{"compound": "tetragonal Be2Zn3SSe4", "space_group": "I-4m2, tetragonal", "system": "(1 0 0) surface, thickness t = 7.6 Å", "method": "HISS", "theoretical smallest direct gap [eV]": 3.619}